First-principles data

Task: estimate the GGA-PBEsol result for grain boundary diffusion of N along the Σ5 (210)[001] symmetric tilt grain boundary in fcc Ag (remark: the same calculation in r2SCAN missed its lab check).
Answer: energy of the substitutional N above the most stable state of N there 0.25 eV and energy of the interstitial N above the most stable state of N there 0.00 eV